| formula | symmetry | system | theory | remark | result |
|---|---|---|---|---|---|
| clean (0001) facet of Ru | - | (cyclopentadienyl)tris(dimethylamido)hafnium adsorbed on a full inhibitor layer of hexanethiol (bound by HexSH → C6H13S* + ½ H2; 5.7 per nm²), 1.57 nm² surface unit cell, gas-phase pressure of 10 Pa | transition-state theory on optB88-vdW//r²SCAN+rVV10 | not checked against measurements; with estimated vibrations | log10(θ) at adsorption-desorption equilibrium for the intact molecule, 250 °C, reactions ignored -9.9 |
| an O vacancy with added N near the interface of amorphous Al2O3 on amorphous InGa3Zn2O8 | - | 0.3 Å into the amorphous InGa3Zn2O8 from interface 1 | HISS | one site in one model; includes a wider rearrangement of the stack; a lower structure may be missing; not checked against measurements | dissociation energy for release of a free N atom, defect charge q = +2 in both initial and final states 2.07 eV; energy gain on capture of a free N atom (positive if bound), Fermi level at the a-InGa$_{3}$Zn$_{2}$O$_{8}$ valence band maximum 6.20 eV |
| the reaction CC(O)CHC(CF2)O* → CHC(CF2)O* + CCO* on Cu(111) | - | - | r²SCAN+rVV10//rev-vdW-DF2 | not checked against measurements | ΔE$_{rxn}$ (species adsorbed separately) -0.25 eV |
| Ir(111), with a quarter layer of O in fcc hollows (2×2) | - | N atom (bonded to 2 C and Ti; one of 2 alike) of intact adsorbed Ti(NMe2)4, coverage 0.98 per nm² | RPBE ΔSCF on r²SCAN+rVV10 geometries | its lab check passed, but had no case like this; partly dissociated, with a bond stretched by over 18% | N 1s BE (vs. E$_{F}$, one-point calibration to experiment) 397.51 eV |
| Ti2AlC | P63/mmc | Co migration by the interstitial mechanism | r²SCAN | not checked against measurements | barrier to migration parallel to the (001) plane 0.54 eV; upper bound on the migration barrier for three-dimensional diffusion 5.26 eV; formation energy of the highest transition state for Co migration, referenced to bulk Co 1.28 eV |
| GaF$_{3}$(01-12) surface at a six-coordinate site | - | reaction Ga(CH3)2* + F* + CH4(g) → Ga(CH3)3* + HF(g) at a top Ga atom (originally bonded to 6 F), periodic surface cell, 2.01 nm² in area | r²SCAN+rVV10 | not checked against measurements; a state may be metastable | ligand uptake energy (negative = exothermic) 1.76 eV |
| ionizing electron–molecule collision e + B(OH$_{2}$) → H$_{2}$O + B⁺ + 2e in the gas phase | - | - | ωB97M-V//ωB97X-D3(BJ) | not checked against measurements; the neutral has a lower form | thermodynamic threshold (T = 0 K) 8.48 eV |
| Si(100)-(2×1), with one H on each dimer atom | - | band of the C-H stretch of CH3 bonded to N (one mode per cell) at the reacting site after the step Si-H* + Hf(NEtMe)4 → Si-NEtMe* + HfH(NEtMe)3, 1.2 nm² cell | PBEsol | the product may have lower forms | harmonic vibrational wavenumber ν̃ 2961 cm^-1 |